Simulation summary

- GeS2 (germanium disulfide) (P4_2/nmc, No. 137): r2SCAN+rVV10 average QTAIM charge of Ge 1.40 e, average QTAIM charge of S -0.70 e